{"compound": "Pt8In", "space_group": "I4/mmm", "system": "(100) surface, 4.2 Å film", "method": "DFT (r2SCAN)", "surface energy [J/m2]": 2.21}
{"compound": "Zr6CuTe2", "space_group": "P-62m", "system": "(10-10) surface, 6.6 Å film", "method": "optPBE-vdW", "remark": "doubtful: it includes the strain energy of another functional's geometry", "surface energy [J/m2]": 1.31}
{"compound": "MnPbTeO6", "space_group": "P312", "system": "(11-20) surface, 5.1 Å film", "method": "DFT-PBEsol", "remark": "not the ground state", "surface energy [J/m2]": 1.00}
{"compound": "BaCu2GaS4(100) surface", "space_group": "I-42m", "system": "d_slab = 6.3 Å", "method": "PET-OMAD-S (machine-learned potential)", "surface energy [J/m2]": 0.32}
{"compound": "YIrZn", "space_group": "Cmcm", "system": "(100) surface, 8.3 Å film", "method": "HSEsol", "remark": "doubtful: it includes the strain energy of another functional's geometry", "surface energy [J/m2]": 1.57}
{"compound": "AlGaSe4Sr(101) surface", "space_group": "P4/nbm", "system": "d_slab = 12.0 Å", "method": "DFT (r2SCAN)", "surface energy [J/m2]": 0.61}
{"compound": "CdCl6CrTl(11-20) surface", "space_group": "P312", "system": "d_slab = 9.7 Å", "method": "MACE-MPA-0 (machine-learned potential)", "surface energy [J/m2]": 0.16}
{"compound": "BrMgSbSe2(100) surface", "space_group": "C2/m", "system": "d_slab = 13.0 Å", "method": "DFT-PBEsol", "surface energy [J/m2]": 0.27}
{"compound": "KSnF3", "space_group": "R-3", "system": "(10-11) surface, 16.0 Å film", "method": "DFT-PBEsol", "surface energy [J/m2]": 0.26}
{"compound": "BaS3Sn(010) surface", "space_group": "Pnma", "system": "d_slab = 3.9 Å", "method": "hybrid DFT (HSE06)", "surface energy [J/m2]": 0.13}
{"compound": "MoNi3(10-10) surface", "space_group": "P63/mmc", "system": "d_slab = 4.3 Å", "method": "EAM (force field)", "surface energy [J/m2]": 1.63}
{"compound": "TiVGe", "space_group": "Pnma", "system": "(001) surface, 8.0 Å film", "method": "DFT (r2SCAN)", "surface energy [J/m2]": 2.48}
{"compound": "Cu6GeZn5(001) surface", "space_group": "P2/m", "system": "d_slab = 12.7 Å", "method": "hybrid DFT (HSE06)", "remark": "doubtful: it includes the strain energy of another functional's geometry", "surface energy [J/m2]": 1.00}
{"compound": "P2Pd8Zn3(010) surface", "space_group": "Cmmm", "system": "d_slab = 12.7 Å", "method": "DFT (r2SCAN)", "surface energy [J/m2]": 1.34}
{"compound": "AlCu2LaMg(100) surface", "space_group": "I-4m2", "system": "d_slab = 4.1 Å", "method": "TM", "remark": "doubtful: it includes the strain energy of another functional's geometry", "surface energy [J/m2]": 1.32}
{"compound": "Sr2SnS3", "space_group": "C2/c", "system": "(001) surface, 4.0 Å film", "method": "HSEsol", "remark": "doubtful: it includes the strain energy of another functional's geometry", "surface energy [J/m2]": 0.60}